Computed values

[harmonic transition-state theory on optB88-vdW//rev-vdW-DF2] the reaction cyclo[CHCHCHCHCHCHCHCH]* → cyclo[CCHCHCHCHCHCHCH]* + H* on Al/Cu-terminated η2-CuAl(001) (axes b < c < a) (remark: the same calculation in rev-vdW-DF2 missed its lab check on barriers; a much lower path may exist): decadic logarithm of the forward rate coefficient in s⁻¹ at 200 °C = -4.4, decadic logarithm of the forward rate coefficient in s⁻¹ at 300 °C = -1.3, decadic logarithm of the forward rate coefficient in s⁻¹ at 400 °C = 0.9, log10 of the reverse rate constant in s⁻¹ at 300 °C, per site at unit coverages = 2.2, common logarithm of the reaction probability per molecule striking the surface from the gas at 300 °C = 0.0
[LC-ωPBE] Si dangling bond backed by two O and one Ge near the interface of SiO2 on the (001) face of Ge, 1.1 Å into the amorphous SiO2 from interface 2, total charge 0, reaction: Si• + HCl → Si-Cl + H (remark: one path at one site in one model; not checked against measurements): forward reaction barrier = 0.19 eV
[LAK on r²SCAN geometries] non-crystalline In-Zn oxide of metal composition In:Zn = 1:5, In atom (bonded to 5 O; 3.31 Å from the defect) at an O vacancy (charge +2; the missing O was bonded to 1 In and 3 Zn; nearest metals Zn at 2.0 Å, Zn at 2.2 Å, Zn at 2.5 Å, In at 2.6 Å and In at 3.3 Å) (remark: such values missed their lab check, which had only other elements; a learned potential made the glass): nuclear quadrupole interaction constant C_Q(¹¹⁵In) = -150 MHz
[PBEsol on r²SCAN geometries] osmium [P6_3/mmc], La diffusion by exchange with a vacancy, on the Os sublattice, in a pair with one Os vacancy (remark: not checked against measurements): migration energy in the (001) plane = 4.12 eV, upper bound on the 3D migration barrier = 4.24 eV
[r²SCAN+rVV10 with HSE06 band edges + a polaron self-interaction correction] MgZnSe2 [P-4m2], interstitial Cl atom, atomically ordered alloy, growth limit most favourable to defect formation, chlorine chemical potential of -1.9 eV measured from the element (remark: a lower state may be missing; not checked against measurements): charge-state 0 formation energy (E_F at the VB maximum) = 2.50 eV
[PBEsol on r²SCAN geometries] Ru interstitial in a-SrTiO3, charge state +4, E_F at midgap, averaged over the lowest-energy site of each cell (remark: not checked against measurements; a learned potential made the glass; this method may prefer other sites): formation energy in the Ru-rich limit (bulk Ru reference) = 3.12 eV, solution energy (atomic Ru reference) = -4.65 eV
[PBEsol ΔSCF on r²SCAN+rVV10 geometries] α-cristobalite SiO2(101) with 4.9 single silanols per nm², W atom (in Cl3HW; bonded to H and 3 Cl, and to 2 O of the surface) of the adsorbed product of the step O-WCl4* + AlHMe2 → O-WHCl3* + AlMe2Cl (earlier: WCl5 binds at O-H and loses Cl as HCl), coverage 0.61 per nm² (remark: its lab check passed, but had no case like this; its calibration, in a metal, may not carry over; the product may have lower forms; less sure, as electrons probably drifted into a level that the hole pulls down; about the mean of a spin-split line; less sure for a transition metal in a compound): W 4f7/2 binding energy (referenced to the vacuum level of the adsorbate-free surface, calibrated to one measured line) = 40.04 eV
[binary-encounter-Bethe (BEB) theory on G0W0 levels//ωB97X-D3(BJ)] gaseous AsHF2, name: difluoroarsine (remark: not checked against measurements): E(σ_max) for electron-impact ionization = 94 eV